DFT results

## Bi3SbTeSe5, sheet
PBE results
remark: doubtful: it includes the strain energy of another functional's geometry
formation energy from the elements: -0.3 eV/atom

## Hf4Zr3Al (P-6m2)
SevenNet-0 (machine-learned potential) results
Debye temperature (elastic): 139.9 K